the Rh_Al defect in the topmost plane of the Al-terminated (100) surface of RuAl was studied in rev-vdW-DF2, where its Δz of Rh from the topmost clean-surface atoms (positive outward) equals 0.29 angstrom, its off-centre displacement of the rhodium atom equals 0.29 angstrom, its minimum Rh–Ru interatomic distance equals 2.65 angstrom, its minimum Rh–Al interatomic distance equals 2.87 angstrom, its atoms-in-molecules (AIM) charge of rhodium equals -0.54 e and its maximum relaxation distance of any host atom equals 0.15 angstrom.
Within rev-vdW-DF2, Rh-substituted CoAl(110) (one Al replaced in the terminating Al/Co plane) is found to have a Δz of Rh from the topmost clean-surface atoms (positive outward) of -0.06 angstrom, an off-centre displacement of the rhodium atom of 0.06 angstrom, a minimum Rh–Co interatomic distance of 2.48 angstrom, a minimum Rh–Al interatomic distance of 2.75 angstrom, an atoms-in-molecules (AIM) charge of rhodium of -0.64 e and a maximum relaxation distance of any host atom of 0.09 angstrom.